compound & space group & system & functional & remark & result \\
\hline
the second intermediate in the aqueous cleavage of the Si-N bond of Si(SiH3)(NH2)2-NHSiH3 (a cluster model of silicon-rich nitride) by HF2⁻ & - & 3 further explicit waters, etchant at 1 mol/L, associative path; at this point: adduct & ωB97M-V/SMD//B3LYP-D4 & - & Si-N WBO (bond to leaving group) 0.59; net atomic charge of the silicon centre from intrinsic atomic orbitals 1.51 e; IAO charge on the leaving N -1.16 e \\
zinc-blende gallium(III) phosphide & F-43m & substitutional O impurity at the P site, defect charge of -1 & DFT (r2SCAN) & - & off-centre shift of oxygen relative to the lattice site 0.00 Å \\
the gas-phase ligand exchange MoO2Br2 + AlCl3 → MoO2BrCl + AlBrCl2 & - & - & CCSD(T)//ωB97X-D3(BJ) & not checked against measurements & ΔrH(298 K) 8.4 kJ mol⁻¹ \\
gas-phase ion-pair formation e⁻ + GaMe(AsH3) → Ga(AsH3)⁺ + CH3⁻ + e⁻ & - & - & PBE0-D3(BJ)//ωB97X-D3(BJ) & not checked against measurements & thermodynamic threshold (T = 0 K) 8.01 eV \\
gas-phase reaction SiF3(OSiH3) → SiF2(OSiH3) + F & - & - & a collision-limit estimate on ωB97M(2)//PBE0-D3(BJ) & not checked against measurements & upper-limit estimate of log10(k∞ / s⁻¹) at T = 200 °C -57.3; upper-limit estimate of log10(k∞ / s⁻¹) at T = 300 °C -44.3; upper-limit estimate of log10(k∞ / s⁻¹) at T = 400 °C -35.1 \\
monoclinic HfO2(-111) ALD starting surface with 2.3 terminal hydroxyls and 2.3 bridging hydroxyls (OH) per nm² & - & reaction O-H* + HfBr4 → O-HfBr3* + HBr (first ligand exchange), surface cell area 1.31 nm² & ωB97M-V//r2SCAN+rVV10 & not checked against measurements; other bonds change too & energy change on going from the separated reactants to the separated products -2.09 eV; reaction energy to the adsorbed product state, referenced to the separated reactants, before desorption -2.75 eV; energy required to desorb the gaseous product 0.65 eV \\
amorphous InGaZnO_x (In/Ga/Zn molar ratio 3/1/1) & - & O atom (bonded to 1 In, 2 Ga and 1 Zn; 3.40 Å from the defect) at an O vacancy holding one H (charge +1; as H on metal; the missing O was bonded to 2 In and 1 Zn; nearest metals In at 1.8 Å, Zn at 1.9 Å, In at 2.1 Å, In at 3.3 Å and Zn at 3.4 Å) & HSE06 on r2SCAN geometries & such values missed their lab check; a learned potential made the glass; includes a lasting rearrangement of the glass & ¹⁷O quadrupolar coupling constant C_Q -2.24 MHz \\
reaction Rh(MeCp)* + O* → Rh(cyclo[C(CH2)CHCHCHCH])* + OH* on Rh(111) & - & - & r2SCAN+rVV10//rev-vdW-DF2 & the same calculation in rev-vdW-DF2 missed its lab check; the barrier may be too low, as DFT didn't follow the whole path; the slab's lower magnetic state isn't used & reaction barrier referenced to the separately adsorbed reactants 1.13 eV \\
wurtzite aluminum nitride & - & interstitial Ta atom, optimal growth conditions for doping, Ta at -0.18 eV on a chemical-potential scale where the pure element is 0 & r2SCAN with HSE06 band edges & a lower state may be missing; not checked against measurements & formation energy at the VBM for charge state +2 4.54 eV; formation energy at the VBM for charge state +1 8.17 eV; formation energy at the VBM for charge state 0 12.50 eV; formation energy at the VBM for charge state -1 17.42 eV \\
polar α-In2Se3-type monolayer Ga2S3 covered with a monolayer of MoS2 & - & (2×2)/(√3×√3)R30° supercell, polar layer strained to match, polarization pointing toward MoS2 on its tetrahedral side & r2SCAN+rVV10 & not checked against measurements & energy per unit area required to separate the layers 14.78 meV Å⁻²; distance from the top atomic plane of the lower layer to the bottom atomic plane of the upper layer 3.410 Å; electrostatic potential difference (top vacuum minus bottom vacuum) 1.455 V; areal density of electrons transferred from the polar layer to MoS2 2.04 ×10¹² cm⁻² \\
adsorbed Co monomer on the p(2×2) buckled-dimer phase of clean Si(100) & - & - & r2SCAN+rVV10 & this method missed its lab check on barriers; the search for paths was incomplete; the adatom is metastable, as it's lower once it enters or rearranges the surface; it may sink or react before it hops; it lies within the top layers, so is no ordinary adatom; probably depends on the cell's size; assumes that the spin changes freely along the path & activation energy for adatom hopping in the second easiest direction 0.748 eV \\
gas-phase reaction CH3C(O)OH + SiCl(OSiH3)3 → HCl + Si(OSiH3)3(OC(O)(CH3)) & - & second reactant: a molecular model of a chloride; surface modeled: silica & PBE0-D3(BJ)//ωB97X-D3(BJ) & not checked against measurements & ΔrH(298 K) -7.9 kJ mol⁻¹ \\
fluorinated silicate glass (SiOF) containing 7 at.% F (Si36F8O68 cell) & - & one H2 molecule, bottleneck geometry for a single cell: centre to nearest atom of the empty glass 2.19 Å, ring composition 11 Si and 11 O, shortest guest–glass separation H···O 2.29 Å & rev-vdW-DF2 on r2SCAN+rVV10 geometries & not checked against measurements; the glass is a bond-switching model & gas permeation barrier, taken as the maximum insertion energy along the easiest path through the glass with respect to the free gas 0.22 eV; migration energy Em (deepest site to the peak of the lowest-barrier path across the glass) 0.36 eV \\
clean Mo(110) & - & C atom (bonded to 3 H and Al, and to Mo of the surface; one of 3 alike) of intact adsorbed AlMe3, 0.89 nm⁻² coverage & r2SCAN+rVV10 & at best metastable, as a reacted form is lower & minimum C–H bond length 1.09 Å; length of the longest carbon–hydrogen bond 1.12 Å; interatomic distance between bonded C and Al atoms 2.00 Å; bond length between adsorbate C and surface Mo 2.64 Å; height along the surface normal, measured from the adsorbate-free slab's topmost heavy atom 2.7 Å \\
wurtzite ZnO containing 16.7 at.% beryllium relative to total cations & - & fully relaxed, single Zn40Be8O48 SQS & hybrid DFT (HSE06) & not checked against measurements & longitudinal wave velocity along the c axis at constant electric displacement 6.78 km s⁻¹ \\
cubic dysprosia & - & substitutional Si impurity at the O site & DFT (r2SCAN) & - & unpaired electron count at charge +6 0.0; unpaired electron count at charge +5 1; unpaired electron count at charge +4 0.0; unpaired electron count at charge +3 1; unpaired electron count at charge +2 0.0; unpaired electron count at charge 0 0.0 \\